| Compound | System | Theory | Remark | Result |
|---|---|---|---|---|
| the aqueous cleavage of the Ge-Ge bond of Ge(GeH3)(OH)2-GeH3 (a cluster model of germanium) by HF | 3 further explicit waters, etchant at 1 mol/L, associative path | r2SCAN-D4/SMD//B3LYP-D4 | this method missed its lab check; ωB97M-V's barriers for Ge and SiGe are far above those from measured etch rates | maximum Gibbs energy rise from the reactants or any minimum to a later transition state at 25 °C 120.7 kJ mol⁻¹; common logarithm of the transition-state theory (TST) rate per bond per second in 1 molar etchant at 25 °C -8.3 |
| aqueous-phase reaction of F⁻ with Si(SiH$_3$)F$_2$-SiH$_3$ (Si cluster model) that breaks the Si-Si bond | 3 added explicit waters, c(etchant) = 1 mol/L, along the associative path | DLPNO-CCSD(T)/CBS//B3LYP-D4 plus ωB97M-V/SMD solvation | this method missed its lab check | maximum Gibbs energy rise from the reactants or any minimum to a later transition state at 25 °C 58.7 kJ mol⁻¹; common logarithm of the transition-state theory (TST) rate per bond per second in 1 molar etchant at 25 °C 2.5 |
| Si-O bond breaking by H$_3$PO$_4$(aq) in a cluster model of HSQ (SiH$_2$(OSiH$_3$)-OSiH$_3$) | 3 added explicit waters, c(etchant) = 1 mol/L, along the associative path | r2SCAN-D4/SMD//B3LYP-D4 | this method missed its lab check | maximum Gibbs energy rise from the reactants or any minimum to a later transition state at 25 °C 63.2 kJ mol⁻¹; common logarithm of the transition-state theory (TST) rate per bond per second in 1 molar etchant at 25 °C 1.7 |
| aqueous oxidation of the Si-Si bond of Si(SiH3)2(OH)-SiH3 (a cluster model of silicon) by peracetic acid with HF | 3 further explicit waters, etchant at 1 mol/L, its parts already together, an alternative to the lowest path found, one-step oxidation | r2SCAN-D4/SMD//B3LYP-D4 | this method missed its lab check | maximum Gibbs energy rise from the reactants or any minimum to a later transition state at 25 °C 53.6 kJ mol⁻¹ |
| aqueous Si-N scission with the HF/H$_3$O⁺ pair as the etchant (Si(NH$_2$)$_3$-N(CH$_3$)SiH$_3$ cluster for SiCN) | associative mechanism, 3 additional explicit waters, preformed etchant complex at 1 mol/L | ωB97M-V/SMD//B3LYP-D4 | this method missed its lab check; probably overstates the barrier, as another protonated group would leave first; a lower path may exist; ωB97M-V's Si-N barriers are far below those from measured etch rates | maximum Gibbs energy rise from the reactants or any minimum to a later transition state at 25 °C 41.9 kJ mol⁻¹; log10 of the per-bond transition state theory rate in s⁻¹ at 25 °C with 1 M preformed etchant complex 5.5 |
| wet-etch step in which aqueous H$_3$PO$_4$ breaks the Si-O bond of the arsenic-doped oxide model SiF$_3$-OAs(OH)$_2$ | 3 added explicit waters, c(etchant) = 1 mol/L, along the associative path | ωB97M-V/SMD//B3LYP-D4 | this method missed its lab check | maximum Gibbs energy rise from the reactants or any minimum to a later transition state at 25 °C 45.2 kJ mol⁻¹; common logarithm of the transition-state theory (TST) rate per bond per second in 1 molar etchant at 25 °C 4.9; log_10 of the second-order transition-state theory rate constant per bond in M⁻¹ s⁻¹ (25 °C, dilute limit) 4.9 |
| aqueous cleavage of the Si-Si bond of Si(BH3⁻)(SiH3)(OH)-SiH3 (a cluster model of silicon with boron) by OH⁻ | 3 added explicit waters, c(etchant) = 1 mol/L, along the associative path | PBE0-D3(BJ)/SMD//B3LYP-D4 | this method missed its lab check; continuum solvation is poor at so high a charge | maximum Gibbs energy rise from the reactants or any minimum to a later transition state at 25 °C 80.9 kJ mol⁻¹; common logarithm of the transition-state theory (TST) rate per bond per second in 1 molar etchant at 25 °C -1.4 |
| hydrolytic cleavage of the silicon–oxygen bond of the SiO$_2$ model compound SiF$_3$-OSi(OH)F$_2$ by H2O in an aqueous medium | associative mechanism, in pure water, 3 extra water molecules treated explicitly | r2SCAN-D4/SMD//B3LYP-D4 | this method missed its lab check | maximum Gibbs energy rise from the reactants or any minimum to a later transition state at 25 °C 25.7 kJ mol⁻¹; per-bond log10 TST rate (rate in s⁻¹) in water alone at T = 25 °C 8.3 |